TiNb2B2 (space group P4/mbm) by DFT-r2SCAN => density 6.90 g/cm³, energy above competing phases -7 meV/atom, cohesive energy 6.71 eV/atom, states at Fermi level 0.64 per eV per atom